DFT results

rev-vdW-DF2 gives atomic C adsorbed on Al-terminated γ-TiAl(110) precovered with 13.9 N per nm² (1.37 nm² cell) (remark: the surface itself rearranges; the layer rearranges into a higher form than its reference, and a lower one may exist; the layer has a lower arrangement that the search missed; may include a further rebuilding of the surface) a shortest C-Ti distance (adsorbate C, surface Ti) of 2.06 angstrom and a shortest C-Al distance (adsorbate C, surface Al) of 2.11 angstrom.